Calculations on a nanosheet of antimonselite (Sb2Se3) (layer number N = 1) with LDA yield a CBM depth below vacuum of 4.86 eV. When Sb2Se3 (Pnma) is measured, the electron affinity is 4.15 eV.
Calculations on a nanosheet of BP (space group P63/mmc) (layer number N = 1) with rev-vdW-DF2 yield a CBM depth below vacuum of 4.32 eV.
Calculations on a nanosheet of PbBi2Te4 (lead bismuth telluride) with r²SCAN yield a CBM depth below vacuum of 4.32 eV.
Calculations on a sheet of InGaSe2 (space group P63mc) (1 layer) with r2SCAN+D4 (remark: doubtful) yield a CBM depth below vacuum of 4.28 eV.
With r2SCAN+D4, we obtain for the Bi2O2Te (101) surface (space group I4/mmm) (11.4 Å thin film) a CBM depth below vacuum of 3.29 eV.
With GGA-PBE, we obtain for the (100) surface of matlockite-type BaFI (space group P4/nmm) (11.5 Å film) a CBM depth below vacuum of 0.89 eV.
Calculations on the chalcopyrite CuInSe2 (110) surface (space group I-42d) (8.2 Å thin film) with LDA yield a CBM depth below vacuum of 4.54 eV. Experiment gives CuInSe2 (chalcopyrite, I-42d) an electron affinity of 4.58 eV (300 K).
Calculations on the (11-20) face of In2GaSb3 (indium gallium antimonide) (space group P3m1) (6.8 Å thin film) with AM05 yield a CBM depth below vacuum of 4.30 eV.